{"compound": "gas-phase DEA pathway of NbF₅(AsH₃) with NbF₅⁻ as the ionic fragment and AsH₃ as the neutral fragment", "method": "B2GP-PLYP-D3(BJ)//ωB97X-D3(BJ)", "remark": "not checked against measurements", "thermodynamic threshold (T = 0 K) [eV]": -1.37}
{"compound": "Sn-on-Ga substitutional defect near the amorphous HfO₂/amorphous InGa₃Zn₂O₈ heterointerface", "system": "1.4 Å into the amorphous InGa3Zn2O8 from interface 1", "method": "TASK", "remark": "one site in one model; shallow levels aren't counted; includes a wider rearrangement of the stack", "most stable charge state over the full E_F range of the a-InGa₃Zn₂O₈ bandgap [e]": 1}
{"compound": "initially bare Si0.5Ge0.5(100), with buckled dimers (p(2×2)), after adsorbing 6.5 HF per nm²", "system": "removal of one surface atom as SiF3(g), 1.23 nm² cell", "method": "rev-vdW-DF2//r²SCAN+rVV10", "remark": "not checked against measurements; a rebuilt layer, which a real surface needn't reach; an upper bound; one random arrangement of the alloy", "energy cost of removal at the easiest site found, with any ligands abstracted from the surface [eV]": 2.59}
{"compound": "loss of F⁻ from PFCl₂ on gas-phase electron attachment to leave neutral PCl₂", "method": "r²SCAN-D4//ωB97X-D3(BJ)", "remark": "not checked against measurements", "thermodynamic threshold (T = 0 K) [eV]": 1.62}
{"compound": "aqueous GeH(GeH₃)F-H + OH⁻ reaction (Ge–H scission in a cluster model of Ge)", "system": "3 further explicit waters, etchant at 1 mol/L, associative path", "method": "PBE0-D3(BJ)/SMD//B3LYP-D4", "remark": "this method missed its lab check", "reactant-complex free energy at 25 °C, referenced to the free reactants [kJ/mol]": 33.3, "G_rel of the 1st intermediate (adduct, T = 25 °C, referenced to separated reactants) [kJ/mol]": 3.5, "relative free energy of the bond-cleaved second intermediate bearing a new group on its center (25 °C, sum of isolated reactants set to zero) [kJ/mol]": 89.2, "Gibbs free energy change from the separated reactants to the product complex at 25 °C [kJ/mol]": -10.9}
{"compound": "Hf₀.₅Zr₀.₅O₂ (polar orthorhombic Pca2₁) doped with Cd on 3.12% of the cation sublattice and charge-balanced by vacancies on 1.56% of O sites", "system": "stress-free, one quasi-random Zr16Hf15CdO63 cell", "method": "LDA", "remark": "not checked against measurements", "lattice parameter a [Å]": 5.197, "b lattice parameter [Å]": 4.998, "c-axis length [Å]": 5.034}
{"compound": "gas-phase reaction Nb(CH3O)5 → Nb(CH3O)3(HCHO) + CH3OH", "method": "ωB97M(2)//PBE0-D3(BJ)", "remark": "the same calculation in ωB97M-V missed its lab check on main-group barriers", "ΔH‡ at 298 K for one step [kJ/mol]": 175.2}
{"compound": "perovskite SrTiO3", "system": "(111) film clamped to the lattice of SrMoO3, space group P1, pseudocubic axes a ≤ b ≤ c", "method": "LDA", "remark": "not checked against measurements; functionals give different space groups", "lattice parameter a [Å]": 3.882, "b-axis lattice constant [Å]": 3.882, "cell length c [Å]": 3.884, "cell volume per formula unit [Å³]": 58.50, "avg. ∠M–X–M (X = anion linking MX₆ octahedra) [degrees]": 169.8, "largest absolute difference between a cell angle and 90° [degrees]": 1.1}
{"compound": "gas-phase dissociation 4-NCC6H4NH2⁻ → C6H6N (SMILES Nc1cc[c]cc1) + CN⁻", "system": "parent molecule: 4-aminobenzonitrile", "method": "ωB97M-V//ωB97X-D3(BJ)", "remark": "not checked against measurements; more diffuse functions might bind the anion more; the ion is at best metastable; a dipole-bound anion wouldn't show in this basis", "dissociation energy (T = 0 K) [eV]": 1.78}
{"compound": "a-InGaZnO (In:Ga:Zn = 10:1:1)", "system": "In atom (neighbours O at 2.06, 2.12, 2.13, 2.17 and 2.51 Å; nearest metal In at 3.12 Å; 2.24 Å from the defect) at an O vacancy (charge +2; the missing O was bonded to 4 In; nearest metals In at 2.2 Å, In at 2.5 Å, In at 2.6 Å, In at 2.6 Å and In at 3.7 Å)", "method": "LAK ΔSCF on r²SCAN geometries", "remark": "not checked against measurements; a learned potential made the glass; without the cell's charged background, about 0.2 eV higher per unit of positive charge", "In 3d BE shift vs. mean In BE of the defect-free film [eV]": 0.57}
{"compound": "gallium zinc oxide (amorphous, 1 Ga per 2 Zn)", "system": "Zn atom (bonded to 4 O; 3.47 Å from the defect) at an O vacancy holding one H (charge -1; as H on metal; the missing O was bonded to 2 Ga and 1 Zn; nearest metals Zn at 1.6 Å, Ga at 1.8 Å, Zn at 3.0 Å, Ga at 3.2 Å and Zn at 3.3 Å)", "method": "LAK on r²SCAN geometries", "remark": "such values missed their lab check; a learned potential made the glass; metals trap two of the electrons, and in HSE06 such forms are almost never as stable as charge +1", "QCC C_Q for Zn-67 [MHz]": 14.3}
{"compound": "isolated neutral Ni–Pt atom pair", "system": "lowest electronic state found, relative to the separate atoms", "method": "scalar-relativistic Hartree-Fock", "remark": "not checked against measurements; lacks spin-orbit coupling, which matters here", "E_int at R = 1 Å [eV]": 158.8, "E_int at R = 1.1 Å [eV]": 100.0, "E_int at R = 1.2 Å [eV]": 64.08, "E_int at R = 1.3 Å [eV]": 41.73, "E_int at R = 1.4 Å [eV]": 27.02, "E_int at R = 1.5 Å [eV]": 17.59}
{"compound": "amorphous SiO2 with 4.1 OH per nm²", "system": "reaction O-H* + HfCl4 → O-HfCl3* + HCl at a full inhibitor layer of pivalic acid (bound by tBuCOOH + OH* → C5H9O2* + H2O; 2.8 per nm²), 1.45 nm² cell", "method": "rev-vdW-DF2//r²SCAN+rVV10", "remark": "not checked against measurements; one patch of a glass that a learned potential made; the slab has a lower form", "TS energy relative to separated reactants [eV]": -0.24, "activation energy from the adsorbed state [eV]": 0.56, "change in transition-state energy on inhibition, inhibited minus uninhibited, most favourable site on each surface [eV]": 0.23, "reaction energy before product desorption, relative to the separated reactants [eV]": -0.38, "ΔE_rxn (separated reactants → separated products) [eV]": -0.53}
{"compound": "polar orthorhombic Pca2₁ HfO₂ with an O vacancy at the 180° domain wall on (010)", "system": "with the tetragonal pattern kept and the polar layers in register, charge +1, defect at (0.25, 0.75, 0.25) of the non-polar parent's cell, 3-fold O site, one defect per 53 Å² of wall", "method": "LDA on r²SCAN+rVV10 geometries", "remark": "not checked against measurements; uncorrected for its images' field, which can attract the wall", "magnitude of the energy change of the defect from one domain to the other [eV]": 0.005}
{"compound": "gaseous nitrosyl fluoride (FNO)", "system": "N atom (bonded to O and F), isolated molecule", "method": "r²SCAN on r²SCAN+rVV10 geometries", "Bader charge on N in the ground state [e]": 0.92, "Bader charge on N in the core-hole state, including the charge of the hole [e]": 0.46}
{"compound": "a-InGaZnO (In:Ga:Zn = 1:3:2)", "system": "Ga atom (bonded to 5 O at 1.87 to 2.00 Å) (the lower in coupling of 2 such), defect-free, quenched sample 7", "method": "LAK on r²SCAN geometries", "remark": "such values missed their lab check; a learned potential made the glass", "⁷¹Ga C_Q [MHz]": -20.6}
{"compound": "interstitial N₂ molecule in amorphous In-Ga-Zn oxide (In:Ga:Zn = 3:1:1)", "system": "at a site beside a void where it rests at charge 0 as an N2 molecule, with N bonded to In at 2.62 Å, and N bonded to no metal, Fermi level at the conduction band minimum, against N2 gas", "method": "HSE06", "remark": "a learned potential made the glass; not checked against measurements; without dispersion; one site in one model", "defect formation energy E^f[X^q] for q = 0 [eV]": 1.44}
{"compound": "HfZrO4", "space_group": "Pc", "system": "La on Zr's site, polar orthorhombic phase, Hf and Zr in alternate (001) planes, charge +1, spin 1, about C1 symmetry, nucleus: Hf with 7 O at 2.02 to 2.31 Å, 5.14 Å from the atom with the most spin", "method": "HSE06", "remark": "a lower, rearranged state exists; the defect's images may have set the spin's place", "∫(ρ↑ − ρ↓) dV over the atom's Voronoi cell [electrons]": -0.012, "l = 0 projected spin population in the atom's PAW sphere [electrons]": -0.001, "PAW-sphere p spin population of the atom [electrons]": -0.001, "d-projected spin magnetization within the atom's PAW sphere [electrons]": -0.012}
{"compound": "bare C54-TiSi2(001)", "system": "reaction HfCl4 → HfCl3* + Cl* at a full inhibitor layer of pyridine (bound by pyridine → C5H4N* + H*; 3.8 per nm²), less one molecule per cell,, 1.57 nm² cell", "method": "optB88-vdW//r²SCAN+rVV10", "remark": "not checked against measurements; the slab has a lower form", "reaction energy before product desorption, relative to the separated reactants [eV]": -0.46}
{"compound": "reaction Cu(iPr-amd)* → Cu(CH3CH(CH2)NC(CH3)NCH(CH3)CH3)* + H* on Al-terminated θ-CuAl2(001) precovered with 21.9 Cu per nm²", "system": "1.83 nm² cell, iPr-amd: N,N'-diisopropylacetamidinate", "method": "r²SCAN+rVV10//rev-vdW-DF2", "remark": "the same calculation in rev-vdW-DF2 missed its lab check on clean surfaces' barriers; the surface itself rearranges; the layer rearranges into a lower form than its reference; counts from the reactant's rearranged layer; the top may be too high, as its layer is in a higher form than the reactant's; the layer is metastable", "activation energy from the adsorbed reactant [eV]": 1.10}
{"compound": "the gas-phase dissociative electron attachment e⁻ + SiClBrI → SiClBr⁻ + I", "method": "ωB97M-V//ωB97X-D3(BJ)", "remark": "not checked against measurements", "thermodynamic threshold (T = 0 K) [eV]": -0.01}
{"compound": "interstitially dissolved C at the [001] symmetric tilt Σ5 (310) boundary in CsCl-type RhAl", "system": "most stable interstitial site, one solute atom per 0.84 nm²", "method": "r2SCAN", "remark": "not checked against measurements", "segregation energy referenced to an interstitial site in bulk RhAl (negative values favor segregation) [eV]": -2.97}
{"compound": "Si-terminated TiSi(210) (lattice constants b < c < a) with adsorbed SiH₃N(CH₃)₂", "method": "rev-vdW-DF2", "remark": "this method missed its lab check", "ΔE_ads (negative for stable adsorption) [eV]": -1.65, "formation energy (gas-phase reference states: CH₄, NH₃, SiH₄, H₂) [eV]": -0.03}
{"compound": "tantalum nitride Ta₂N", "space_group": "P3̄1m", "system": "nickel in an interstitial position", "method": "r2SCAN", "remark": "not checked against measurements", "dissolution energy of Ni, referenced to bulk Ni [eV]": 3.27}